First-principles data

Within HSE06 ΔSCF on r2SCAN+rVV10 geometries, a surface Al atom (bonded to 5 O; 0.7 Å below the adsorbate-free surface's top heavy atom) beside reacted SiCl2 (split into Si (on O) and 2 × Cl (on Al)) on clean α-Al₂O₃(0001) (surface coverage 0.73 nm⁻²) (remark: its lab check passed, but had no case like this; its calibration, in a metal, may not carry over; other products may be lower) is found to have a BE(Al 2p3/2) relative to E_vac of the surface prior to adsorption (single-line experimental calibration) of 78.67 eV.
A surface Al atom (bonded to 3 N, and to N of the adsorbate; 0.1 Å above the adsorbate-free surface's top heavy atom) beside reacted HfCp(NMe2)3 (split into C9H17HfN2 (on Al and N) and C2H6N (on Al)) on clean AlN(101̄0) slab (surface coverage 0.59 nm⁻²) was studied in PBEsol ΔSCF on r2SCAN+rVV10 geometries (remark: its lab check passed, but had no case like this; its calibration, in a metal, may not carry over; other products may be lower), where its BE(Al 2p3/2) relative to E_vac of the surface prior to adsorption (single-line experimental calibration) equals 77.21 eV.